- vacancy-compensated Gd-doped Pca2₁ HfO2, Gd on 6.25% of cation sites and vacancies on 1.56% of O sites, film orientation (111), 0% biaxial strain, single quasi-random Hf30Gd2O63 supercell, lowest unconstrained path located for switching 32 formula units: DFT-PBEsol (remark: not checked against measurements) ΔEsw (switching barrier) 44.4 meV per formula unit
- ZrO2:Ce (Pca2₁, Ce on 12.5% of cation sites), film orientation (001), 0% biaxial strain, single quasi-random Zr28Ce4O64 supercell, lowest unconstrained path located for switching 32 formula units: DFT (LDA) (remark: not checked against measurements) ΔEsw (switching barrier) 15.6 meV per formula unit
- w-GaN:Gd with Gd at 33.3% of cation sites, film orientation (0001), +2% biaxial strain, single quasi-random Ga32Gd16N48 supercell, lowest unconstrained path located for switching 48 formula units: HSE06 on r²SCAN+rVV10 geometries (remark: not checked against measurements) ΔEsw (switching barrier) 42.4 meV per formula unit
- wurtzite Al0.75Sc0.25N:Si with 6.25% cation-site substitution and 2.08% of cation sites vacant for charge compensation, film orientation (0001), 0% biaxial strain, single quasi-random Al32Sc12Si3N48 supercell, lowest unconstrained path located for switching 48 formula units: HSE06 on r²SCAN+rVV10 geometries (remark: not checked against measurements) ΔEsw (switching barrier) 68.7 meV per formula unit
- polar orthorhombic (space group No. 29) ZrO2 co-substituted with La (6.25% of cation sites) and Sc (6.25% of cation sites) plus compensating O-site vacancies (3.12% of O sites), 0 GPa, one Zr28La2Sc2O62 quasirandom supercell, spatially uniform +P to −P switching, cross-plane oxygen motion through Pbcm: HSE06 on r²SCAN+rVV10 geometries (remark: not checked against measurements; a more distorted form of the stress-free polar phase is lower) ΔEsw (switching barrier) 152.4 meV per formula unit
- wurtzite AlN co-doped with Be (8.33% of cation sites) and Hf (8.33% of cation sites), σ = 0, Al40Be4Hf4N48 SQS (one configuration), lowest path found for P reversal of 48 f.u., no constraint on the path: DFT-r2SCAN (remark: not checked against measurements) ΔEsw (switching barrier) 69.8 meV per formula unit
- wurtzite AlN with Ca on 16.7% of the cation sites and Si on 16.7% of the cation sites, (0001) film at +2% biaxial strain, one quasi-random Al32Ca8Si8N48 cell, uniform polarization reversal through the layered hexagonal structure: DFT-r2SCAN (remark: not checked against measurements) ΔEsw (switching barrier) 373.9 meV per formula unit, ΔE between final and initial polarization states, E_final − E_initial, with dopants kept on their original sites -5.4 meV per formula unit, Ps along c (ΔP/2) 118.7 μC/cm2
- wurtzite Al0.75Sc0.25N co-doped with Zn (2.08% of cation sites) and Hf (2.08% of cation sites), σ = 0, Al34Sc12HfZnN48 SQS (one configuration), lowest path found for P reversal of 48 f.u., no constraint on the path: r²SCAN+rVV10 (remark: not checked against measurements) ΔEsw (switching barrier) 70.3 meV per formula unit
- polar orthorhombic (Pca21) Hf0.5Zr0.5O2 with Ba on 3.12% of the cation sites and compensating vacancies on 1.56% of the O sites, (001) film at 0% biaxial strain, one quasi-random Zr16Hf15BaO63 cell, uniform polarization reversal with oxygen crossing the cation planes, through Pbcm: DFT-PBEsol (remark: not checked against measurements) ΔEsw (switching barrier) 147.0 meV per formula unit, ΔE between final and initial polarization states, E_final − E_initial, with dopants kept on their original sites 0.6 meV per formula unit, Ps along c (ΔP/2) 64.1 μC/cm2
- wurtzite GaN with In on 8.33% of the cation sites, (0001) film at -2% biaxial strain, one quasi-random Ga44In4N48 cell, lowest unconstrained path found for polarization reversal in 48 formula units: HSE06 on r²SCAN+rVV10 geometries (remark: not checked against measurements) ΔEsw (switching barrier) 118.9 meV per formula unit
- polar o-ZrO2 co-doped with cation-site Al (3.12%) and anion-site H (1.56%), no applied stress, Zr31AlO63H quasirandom supercell (one configuration), homogeneous reversal via polar-spacer layer interchange: r²SCAN+rVV10 (remark: not checked against measurements) ΔEsw (switching barrier) 40.6 meV per formula unit, ΔE between final and initial polarization states, E_final − E_initial, with dopants kept on their original sites 16.8 meV per formula unit, Ps along c (ΔP/2) 50.3 μC/cm2
- wurtzite AlN co-doped with 12.5% Mg and 12.5% Hf on the cation sublattice, with the dopants forming complete columns along the c axis, zero stress, Al36Mg6Hf6N48 supercell, homogeneous polarization switching via the layered hexagonal phase: r²SCAN+rVV10 (remark: not checked against measurements) ΔEsw (switching barrier) 144.1 meV per formula unit, ΔE between final and initial polarization states, E_final − E_initial, with dopants kept on their original sites 4.4 meV per formula unit, Ps along c (ΔP/2) 115.5 μC/cm2
- Sr- and Mo-codoped o-ZrO2 (Pca2₁), Sr at 3.12% and Mo at 3.12% of the cation sublattice, σ = 0, Zr30SrMoO64 SQS (one configuration), lowest path found for P reversal of 32 f.u., no constraint on the path: DFT-PBEsol (remark: not checked against measurements) ΔEsw (switching barrier) 15.7 meV per formula unit
- vacancy-compensated Sr-doped Pca2₁ ZrO2, Sr on 6.25% of cation sites and vacancies on 3.12% of O sites, film orientation (001), +2% biaxial strain, single quasi-random Zr30Sr2O62 supercell, lowest unconstrained path located for switching 32 formula units: r²SCAN+rVV10 (remark: not checked against measurements) ΔEsw (switching barrier) 31.7 meV per formula unit
- polar orthorhombic (Pca21) HfO2 with Sr on 3.12% of the cation sites, compensating vacancies on 1.56% of the O sites and uncompensated vacancies on 1.56% of the O sites, stress-free, one quasi-random Hf31SrO62 cell, uniform polarization reversal with oxygen crossing the cation planes, through Pbcm: DFT (LDA) (remark: not checked against measurements) ΔEsw (switching barrier) 153.3 meV per formula unit, ΔE between final and initial polarization states, E_final − E_initial, with dopants kept on their original sites 8.0 meV per formula unit, Ps along c (ΔP/2) 65.4 μC/cm2